{"formula": "orthorhombic NaScP₂S₆", "sg": "Fdd2, #43", "case": "point defect I_S (site 2 of 3), 1 out of 24", "xc": "PBEsol", "ΔE_sub [eV]": 1.0}
{"formula": "orthorhombic AgPS", "sg": "Pnma, #62", "case": "point defect Bi_S, 1 out of 8", "xc": "BEEF-vdW", "remark": "doubtful: it includes the strain energy of another functional's geometry", "ΔE_sub [eV]": 1.6}
{"formula": "AgInSe2", "sg": "R-3m", "case": "Ga substituting for In, 1 in 7", "xc": "MACE-MPA-0 (machine-learned potential)", "ΔE_sub [eV]": 0.3}
{"formula": "Mg2CuAlSe4", "sg": "I-42m", "case": "Zn substituting for Mg, 1 in 8", "xc": "TM", "remark": "doubtful: it includes the strain energy of another functional's geometry", "ΔE_sub [eV]": 1.2}
{"formula": "calciotantite (CaTa₄O₁₁)", "case": "vanadium substituting for tantalum (site 2 of 2), 1 out of 8", "xc": "HSE06", "ΔE_sub [eV]": 2.9}
{"formula": "MnNiS₄", "case": "point defect P_S (next to 1 Mn and 2 Ni) in a sheet, 1 out of 24", "xc": "MACE-MPA-0+D3(BJ) (machine-learned potential)", "ΔE_sub [eV]": 0.6}
{"formula": "rhombohedral Mg₅Al₉", "sg": "R3̄m, #166", "case": "point defect Pb_Al (site 1 of 3), 1 out of 36", "xc": "MACE-MPA-0 (machine-learned potential)", "ΔE_sub [eV]": 0.8}
{"formula": "M-type GdTaO₄", "sg": "C2/c, #15", "case": "point defect Na_Gd, 1 out of 4", "xc": "r2SCAN", "ΔE_sub [eV]": 9.8}
{"formula": "monoclinic Ti₃SnC", "sg": "C2/m, #12", "case": "point defect W_Ti (site 2 of 2), 1 out of 18", "xc": "PET-MAD-S 1.6 (machine-learned potential)", "remark": "doubtful", "ΔE_sub [eV]": 1.6}
{"formula": "cubic AlN", "sg": "F4̄3m, #216", "case": "point defect Au_Al, 1 out of 16", "xc": "PBEsol+D3(BJ)", "remark": "doubtful: it includes the strain energy of another functional's geometry", "ΔE_sub [eV]": 7.9}
{"formula": "trigonal Sc₂In₃AlN₆", "sg": "P31m, #157", "case": "point defect P_N (next to 3 In and 1 Sc), 1 out of 18", "xc": "PET-OMat-S+D3(BJ) (machine-learned potential)", "ΔE_sub [eV]": 1.6}
{"formula": "trigonal TiPt₂S₅Se", "sg": "P3m1, #156", "case": "point defect P_Se, 1 out of 4", "xc": "LDA", "remark": "doubtful: it includes the strain energy of another functional's geometry", "ΔE_sub [eV]": 1.3}
{"formula": "Co2NiB", "sg": "C2", "case": "Fe substituting for Ni, 1 in 8", "xc": "PBEsol", "ΔE_sub [eV]": 0.0}
{"formula": "hexagonal Cu₃Sn", "sg": "P6₃/mmc, #194", "case": "point defect Ta_Cu, 1 out of 18", "xc": "r2SCAN", "remark": "doubtful", "ΔE_sub [eV]": 1.3}
{"formula": "Y3AuAl3Ge2", "sg": "P31m", "case": "Lu substituting for Y, 1 in 9", "xc": "r2SCAN", "ΔE_sub [eV]": 0.2}
{"formula": "orthorhombic Hg₄SeTe₃", "sg": "Pmn2₁, #31", "case": "point defect Cl_Se, 1 out of 4", "xc": "PBEsol", "remark": "doubtful", "ΔE_sub [eV]": -0.1}
{"formula": "tetragonal ZrIr₂In", "sg": "I4/mmm, #139", "case": "point defect Sn_In, 1 out of 8", "xc": "r2SCAN+SOC", "remark": "doubtful: it includes the strain energy of another functional's geometry", "ΔE_sub [eV]": 0.1}
{"formula": "In2Ga4P5As", "sg": "R3", "case": "N substituting for P (next to 4 Ga), 1 in 10", "xc": "PBEsol", "ΔE_sub [eV]": 1.3}
{"formula": "Cu3SbS4", "sg": "Pmn21", "case": "Al substituting for Cu (site 2 of 2), 1 in 12", "xc": "PBEsol", "ΔE_sub [eV]": -1.5}
{"formula": "SrMg2Cu2Sn2", "sg": "R-3m", "case": "In substituting for Mg, 1 in 8", "xc": "PBEsol", "ΔE_sub [eV]": 0.6}
{"formula": "Ti2Ag", "sg": "I4/mmm", "case": "Si substituting for Ti, 1 in 18", "xc": "LDA", "remark": "doubtful: it includes the strain energy of another functional's geometry", "ΔE_sub [eV]": -0.8}
{"formula": "monoclinic ZrCoSi", "sg": "P2₁/m, #11", "case": "point defect Al_Si (next to 3 Co and 6 Zr), 1 out of 12", "xc": "PBEsol", "ΔE_sub [eV]": 1.7}
{"formula": "Mg3Cd3Zn2Se8", "sg": "P-4", "case": "In substituting for Cd (site 2 of 2), 1 in 6", "xc": "SevenNet-l3i5 (machine-learned potential)", "ΔE_sub [eV]": 0.1}
{"formula": "Cs3HSe2O8", "sg": "C2/m", "case": "Rb substituting for Cs (9-fold site), 1 in 6", "xc": "HSE06", "remark": "doubtful: the cells may differ in a second way, such as a distortion that only some of them made, so their differences needn't come from the stated change", "ΔE_sub [eV]": 0.1}
{"formula": "Ta2AuAl", "sg": "Immm", "case": "Cu substituting for Au, 1 in 9", "xc": "optPBE-vdW", "remark": "doubtful: it includes the strain energy of another functional's geometry", "ΔE_sub [eV]": 0.7}
{"formula": "orthorhombic SrCa₂ZnN", "sg": "Pmmm, #47", "case": "point defect Ba_Sr, 1 out of 6", "xc": "r2SCAN", "ΔE_sub [eV]": 0.4}
{"formula": "triclinic Cr₃AgO₈", "sg": "P1̄, #2", "case": "point defect Mo_Cr (6-fold site), 1 out of 9", "xc": "mBEEF", "remark": "doubtful: it includes the strain energy of another functional's geometry", "ΔE_sub [eV]": 0.7}
{"formula": "B2 PdIn", "case": "point defect Ca_In, 1 out of 16", "xc": "r2SCAN", "remark": "doubtful", "ΔE_sub [eV]": -0.6}
{"formula": "tetragonal NiIn₅", "sg": "I4/mcm, #140", "case": "point defect Pb_In (10-fold site), 1 out of 20", "xc": "N12", "remark": "doubtful: it includes the strain energy of another functional's geometry", "ΔE_sub [eV]": 0.5}
{"formula": "Li2ZnGeS4", "sg": "Pc", "case": "Sn substituting for Ge, 1 in 4", "xc": "r2SCAN+D3(BJ)-ATM", "ΔE_sub [eV]": 0.0}
{"formula": "tetragonal ZrCuSiP", "sg": "P4/nmm, #129", "case": "point defect Zn_Cu, 1 out of 8", "xc": "SevenNet-l3i5 (machine-learned potential)", "ΔE_sub [eV]": 0.6}
{"formula": "monoclinic BaSr₃Zr₄O₁₂", "sg": "Pm, #6", "case": "point defect La_Zr (site 1 of 2), 1 out of 8", "xc": "vdW-DF-C09", "remark": "doubtful: it includes the strain energy of another functional's geometry", "ΔE_sub [eV]": 4.4}